compound & space group & theory & remark & result \\
\hline
CdPb$_3$Se$_2$Te$_2$ & R3m & PBEsol & - & hole mass (harmonic mean over directions) 0.275 m_e \\
Cr3Pt & Pm-3m & SevenNet-l3i5 (machine-learned potential) & without LO-TO splitting & top optical phonon 242 cm-1 \\
Rh$_5$GaAs & P4/mmm & r2SCAN & - & energy of formation -0.31 eV/atom \\
CaGa$_2$Po$_4$ & I422 & PET-MAD-S 1.6 (machine-learned potential) & - & volume 33.8 Å³/atom \\